Computed values

crystal  case  theory  result
first-order saddle point on the gas-phase ligand-exchange pathway from SiH3I + BH3 to SiH4 + BH2I  singlet PES  ωB97X-D3(BJ)  Si-I distance (breaking bond) 2.66 Å; Si-I Mayer bond order (breaking bond) 0.68; B-H distance (breaking bond) 1.24 Å; B-H Mayer bond order (breaking bond) 0.64; Si-H distance (forming bond) 1.85 Å; Si-H Mayer bond order (forming bond) 0.30
gas-phase conversion of SiH2I2 to SiH2ISCH3 via protonolysis by CH3SH with release of HI  -  ωB97X-D3(BJ)  Si-I distance (reacting bond in the first reactant) 2.41 Å; Si-I Mayer bond order (reacting bond in the first reactant) 1.18; Hirshfeld charge on the Si in the first reactant 0.24 e; H-S distance (reacting bond in the second reactant) 1.34 Å; H-S Mayer bond order (reacting bond in the second reactant) 0.98